Task: estimate the r2SCAN+rVV10 result for a nanosheet of γ-palladium dichloride (2 layers).
Answer: calculated direct gap Eg,dir 1.272 eV

Q: What does HISS give for LuSbI6 (C2, monoclinic)?
A: The calculated direct gap Eg,dir is 3.489 eV.

Task: estimate the rVV10 result for a nanosheet of ZrBrCl (P21/m, monoclinic) (1 layer).
Answer: calculated direct gap Eg,dir 0.580 eV

Task: estimate the HSE06 result for the KInTe2 (100) surface (I4/mcm, tetragonal) (17.1 Å film).
Answer: calculated direct gap Eg,dir 2.052 eV